DFT results

Within r2SCAN, Cu$_{4}$La$_{5}$As$_{4}$O$_{4}$Cl$_{2}$ (I4/mmm, tetragonal) is found to have a volume of 18.6 Å³/atom. Fe$_{2}$K$_{3}$Cl$_{9}$ (Cm, monoclinic) was studied in r²SCAN+U+rVV10, where its density equals 2.64 g/cm³ and its energy above competing phases equals 1 meV/atom. Ba2SiO4 (P-3m1) was studied in PBE, where its formation energy equals -2.90 eV/atom. Experiment gives Ba2SiO4 (orthorhombic, Pnma) a formation enthalpy of -2272.3 kJ/mol, or -3.3644 eV/atom (298 K). Within r²SCAN+rVV10, ordered BeI$_{1.5}$Br$_{0.5}$ (C2, monoclinic) is found to have a theoretical band gap of 4.44 eV.